DFT results

## Rh2CuGa in Fm-3m
DFT (r2SCAN) results
number of electrons in occupied 4p states per Ga atom: 2.2
Ga 4p-band center vs. EF (occupied states): -3.77 eV

## Mg3Ag4In2Ga2 in P-3m1
DFT (r2SCAN) results
number of electrons in occupied 4s states per Ga atom: 1.5
Ga 4s-band center vs. EF (occupied states): -6.64 eV
number of electrons in occupied 4p states per Ga atom: 3.1
Ga 4p-band center vs. EF (occupied states): -2.92 eV

## Ca2RhZn in P21/m
DFT (r2SCAN) results
number of electrons in occupied 4d states per Rh atom: 9.0
Rh 4d-band center vs. EF (occupied states): -1.84 eV
number of electrons in occupied 3d states per Zn atom: 10
Zn 3d-band center vs. EF (occupied states): -7.30 eV

## TiPtAuAl in F-43m
DFT (r2SCAN) results
number of electrons in occupied 3p states per Al atom: 2.6
Al 3p-band center vs. EF (occupied states): -4.15 eV

## TaNbCAs in P63mc
DFT (r2SCAN) results
number of electrons in occupied 4s states per As atom: 1.5
As 4s-band center vs. EF (occupied states): -12.19 eV
number of electrons in occupied 4p states per As atom: 3.6
As 4p-band center vs. EF (occupied states): -4.26 eV

## Cu2Ag7 in I4/mmm
DFT (r2SCAN) results
number of electrons in occupied 3d states per Cu atom: 9.8
Cu 3d-band center vs. EF (occupied states): -2.52 eV
number of electrons in occupied 4d states per Ag atom: 9.9
Ag 4d-band center vs. EF (occupied states): -4.89 eV

## C22H32CdN12O10 in P-1
r2SCAN+rVV10 results
number of electrons in occupied 2p states per N atom: 3.3
DOS-weighted average of E − E_VBM over occupied N 2p states: -4.39 eV
number of electrons in occupied 1s states per H atom: 0.6
DOS-weighted average of E − E_VBM over occupied H 1s states: -5.94 eV

## MnCuGa in P-62m
DFT (r2SCAN) results
number of electrons in occupied 3d states per Mn atom: 5.6
Mn 3d-band center vs. EF (occupied states): -3.16 eV
number of electrons in occupied 3d states per Cu atom: 9.7
Cu 3d-band center vs. EF (occupied states): -3.65 eV
number of electrons in occupied 4s states per Ga atom: 1.3
Ga 4s-band center vs. EF (occupied states): -7.14 eV

## SrCaMg2Sn2 in P-3m1
DFT (r2SCAN) results
number of electrons in occupied 5s states per Sn atom: 1.7
Sn 5s-band center vs. EF (occupied states): -7.56 eV
number of electrons in occupied 5p states per Sn atom: 4.5
Sn 5p-band center vs. EF (occupied states): -2.07 eV

## BaAg10Ga2 in Fmmm
DFT (r2SCAN) results
number of electrons in occupied 5p states per Ba atom: 6.0
Ba 5p-band center vs. EF (occupied states): -13.86 eV
number of electrons in occupied 4d states per Ag atom: 9.9
Ag 4d-band center vs. EF (occupied states): -4.98 eV
number of electrons in occupied 4s states per Ga atom: 1.3
Ga 4s-band center vs. EF (occupied states): -6.66 eV

## Na2TlMnCl6 in R3
r2SCAN+U+rVV10 results
number of electrons in occupied 6s states per Tl atom: 1.5
DOS-weighted average of E − E_VBM over occupied Tl 6s states: -4.37 eV
number of electrons in occupied 6p states per Tl atom: 1.1
number of electrons in occupied 3d states per Mn atom: 5.2
DOS-weighted average of E − E_VBM over occupied Mn 3d states: -3.32 eV
number of electrons in occupied 3p states per Cl atom: 5.6

## Sc4CuAu2Zn in R-3m
DFT (r2SCAN) results
number of electrons in occupied 3d states per Zn atom: 9.9
Zn 3d-band center vs. EF (occupied states): -7.42 eV

## Sr2NiSbO6 in I4/m
r2SCAN+U results
number of electrons in occupied 3d states per Ni atom: 8.0
DOS-weighted average of E − E_VBM over occupied Ni 3d states: -3.52 eV
number of electrons in occupied 5s states per Sb atom: 0.6
DOS-weighted average of E − E_VBM over occupied Sb 5s states: -8.20 eV
number of electrons in occupied 5p states per Sb atom: 1.0
DOS-weighted average of E − E_VBM over occupied Sb 5p states: -4.75 eV

## K3La(AsO4)2 in P21
DFT (r2SCAN) results
number of electrons in occupied 4s states per As atom: 0.5
DOS-weighted average of E − E_VBM over occupied As 4s states: -7.45 eV
number of electrons in occupied 4p states per As atom: 1.2
DOS-weighted average of E − E_VBM over occupied As 4p states: -4.04 eV
number of electrons in occupied 2p states per O atom: 5.0
DOS-weighted average of E − E_VBM over occupied O 2p states: -1.73 eV

## Sr3Al2As4 in Pnnm
r2SCAN+rVV10 results
number of electrons in occupied 3p states per Al atom: 1.8
number of electrons in occupied 4s states per As atom: 1.6
DOS-weighted average of E − E_VBM over occupied As 4s states: -10.29 eV
number of electrons in occupied 4p states per As atom: 4.4
DOS-weighted average of E − E_VBM over occupied As 4p states: -2.00 eV

## InAl2B28 in P1
DFT (r2SCAN) results
number of electrons in occupied 2p states per B atom: 2.4
B 2p-band center vs. EF (occupied states): -5.78 eV

## Zr3NiIr2Zn2In in Amm2
DFT (r2SCAN) results
number of electrons in occupied 4d states per Zr atom: 3.2
Zr 4d-band center vs. EF (occupied states): -2.55 eV
number of electrons in occupied 3d states per Ni atom: 9.0
Ni 3d-band center vs. EF (occupied states): -1.74 eV
number of electrons in occupied 5d states per Ir atom: 8.0
Ir 5d-band center vs. EF (occupied states): -3.09 eV

## Sc3Cu4Ga2 in P-3m1
DFT (r2SCAN) results
number of electrons in occupied 3d states per Sc atom: 2.0
Sc 3d-band center vs. EF (occupied states): -2.17 eV
number of electrons in occupied 3d states per Cu atom: 9.7
Cu 3d-band center vs. EF (occupied states): -3.51 eV
number of electrons in occupied 4s states per Ga atom: 1.3
Ga 4s-band center vs. EF (occupied states): -6.94 eV

## Nb6SnSb in Pm-3
DFT (r2SCAN) results
number of electrons in occupied 4d states per Nb atom: 4.3
Nb 4d-band center vs. EF (occupied states): -1.75 eV
number of electrons in occupied 5s states per Sn atom: 1.2
Sn 5s-band center vs. EF (occupied states): -8.33 eV
number of electrons in occupied 5p states per Sn atom: 2.9
Sn 5p-band center vs. EF (occupied states): -3.08 eV

## Sc2Ti4Ge3N3 in C2/c
DFT (r2SCAN) results
number of electrons in occupied 3d states per Sc atom: 1.8
Sc 3d-band center vs. EF (occupied states): -2.96 eV
number of electrons in occupied 3d states per Ti atom: 2.7
Ti 3d-band center vs. EF (occupied states): -2.81 eV
number of electrons in occupied 4s states per Ge atom: 1.5
Ge 4s-band center vs. EF (occupied states): -8.95 eV

## K3Ba3IrO8 in R-3m
DFT (r2SCAN) results
number of electrons in occupied 3p states per K atom: 6.0
K 3p-band center vs. EF (occupied states): -12.75 eV
number of electrons in occupied 5p states per Ba atom: 5.9
Ba 5p-band center vs. EF (occupied states): -11.24 eV
number of electrons in occupied 5d states per Ir atom: 5.9
Ir 5d-band center vs. EF (occupied states): -5.41 eV

## MgMnVO4 in C2221
r2SCAN+U results
number of electrons in occupied 3d states per Mn atom: 5.2
DOS-weighted average of E − E_VBM over occupied Mn 3d states: -2.61 eV
number of electrons in occupied 3d states per V atom: 2.9
DOS-weighted average of E − E_VBM over occupied V 3d states: -3.49 eV
number of electrons in occupied 2p states per O atom: 5.2
DOS-weighted average of E − E_VBM over occupied O 2p states: -3.82 eV

## Zr6FeSb2 in P-62m
DFT (r2SCAN) results
number of electrons in occupied 4d states per Zr atom: 3.2
Zr 4d-band center vs. EF (occupied states): -1.70 eV
number of electrons in occupied 3d states per Fe atom: 6.7
Fe 3d-band center vs. EF (occupied states): -2.41 eV
number of electrons in occupied 5s states per Sb atom: 1.5
Sb 5s-band center vs. EF (occupied states): -10.23 eV

## Sr3Sn4Sb in I4/mcm
DFT (r2SCAN) results
number of electrons in occupied 5s states per Sn atom: 1.6
Sn 5s-band center vs. EF (occupied states): -6.87 eV
number of electrons in occupied 5p states per Sn atom: 3.0
number of electrons in occupied 5s states per Sb atom: 1.8
Sb 5s-band center vs. EF (occupied states): -8.24 eV
number of electrons in occupied 5p states per Sb atom: 4.6

## SbAs3 in Pmm2
DFT (r2SCAN) results
number of electrons in occupied 4p states per As atom: 3.3
As 4p-band center vs. EF (occupied states): -3.73 eV

## Ba5Pd3 in C2/m
DFT (r2SCAN) results
number of electrons in occupied 5p states per Ba atom: 6.0
Ba 5p-band center vs. EF (occupied states): -14.26 eV
number of electrons in occupied 4d states per Pd atom: 9.7
Pd 4d-band center vs. EF (occupied states): -2.66 eV

## Mg4ZnGa in R-3m
DFT (r2SCAN) results
number of electrons in occupied 3d states per Zn atom: 10
Zn 3d-band center vs. EF (occupied states): -7.47 eV
number of electrons in occupied 4s states per Ga atom: 1.7
Ga 4s-band center vs. EF (occupied states): -6.27 eV
number of electrons in occupied 4p states per Ga atom: 3.9
Ga 4p-band center vs. EF (occupied states): -1.89 eV

## LaAcBiN in P4/nmm
r2SCAN+rVV10 results
number of electrons in occupied 5d states per La atom: 1.5
DOS-weighted average of E − E_VBM over occupied La 5d states: -2.40 eV
number of electrons in occupied 4f states per La atom: 0.2
DOS-weighted average of E − E_VBM over occupied La 4f states: -1.82 eV
number of electrons in occupied 6d states per Ac atom: 1.8
DOS-weighted average of E − E_VBM over occupied Ac 6d states: -2.25 eV

## La2YHfN4 in P2/m
DFT (r2SCAN) results
number of electrons in occupied 5d states per Hf atom: 2.0
Hf 5d-band center vs. EF (occupied states): -3.43 eV
number of electrons in occupied 2p states per N atom: 4.1
N 2p-band center vs. EF (occupied states): -3.09 eV

## BaCuGe in P213
DFT (r2SCAN) results
number of electrons in occupied 4p states per Ge atom: 3.8
Ge 4p-band center vs. EF (occupied states): -2.16 eV

## La3N2Cl in P63/mmc
DFT (r2SCAN) results
number of electrons in occupied 5d states per La atom: 1.7
La 5d-band center vs. EF (occupied states): -2.65 eV
number of electrons in occupied 4f states per La atom: 0.2
La 4f-band center vs. EF (occupied states): -2.72 eV
number of electrons in occupied 2p states per N atom: 3.9
N 2p-band center vs. EF (occupied states): -3.32 eV

## Y(CN2)F in P21/m
DFT (r2SCAN) results
number of electrons in occupied 2p states per F atom: 5.6
DOS-weighted average of E − E_VBM over occupied F 2p states: -4.55 eV